With r2SCAN, we obtain for the C interstitial (C_i) in Ba4AlSi3 [Pmm2] a relaxation volume Ω_rel of an interstitial carbon atom of 17.2 Å3 and a difference in total cell magnetic moment (with minus without one interstitial C atom) of 0.16 μB. With r2SCAN, we obtain for Zr6PdZn [Pm-3] (remark: the magnetic order is undecided) a net spin moment of 0.09 Bohr magnetons per atom. With r2SCAN, we obtain for Cu9Si2O8(NO3) [P1] a mass density of 5.40 g cm⁻³, a signed distance to the hull of all other phases (positive above) of 264 meV atom⁻¹ and a cohesive energy (E_coh) of 4.49 eV atom⁻¹. With r2SCAN, we obtain for the (310) surface of Li2Ag4In3 [C2/m] a surface energy per unit area of 0.63 J m⁻². Calculations on BiB15Se16 [Cm] with r²SCAN+D4 yield a formation energy of -0.09 eV atom⁻¹. Calculations on the (001) UHf4N6 surface [Cmcm] with r2SCAN yield a WF of 2.75 eV. Calculations on ordered Sr0.25Ca1.75Zr3O8 [Cm] with r2SCAN yield a mass density of 4.37 g cm⁻³, a signed distance to the hull of all other phases (positive above) of 62 meV atom⁻¹ and a cohesive energy (E_coh) of 6.94 eV atom⁻¹. With r2SCAN, we obtain for the (010) MnFe3Al2 surface [Cmmm] a surface energy per unit area of 1.78 J m⁻². Calculations on NiCdIn4 [I4/mcm] with r2SCAN yield a net spin moment of 0.00 Bohr magnetons per atom. Calculations on Cs2AgVS4 [Fddd] with r²SCAN+rVV10 yield a mass density of 3.79 g cm⁻³, a signed distance to the hull of all other phases (positive above) of -38 meV atom⁻¹ and a cohesive energy (E_coh) of 3.91 eV atom⁻¹. With r2SCAN, we obtain for the (10-17) UHf4C5 surface [R-3m] a surface energy per unit area of 2.18 J m⁻². Calculations on the (001) surface of Cu2HgSnTe4 [I-42m] with r2SCAN yield an Ead (intact H2O, r2SCAN) of -0.36 eV.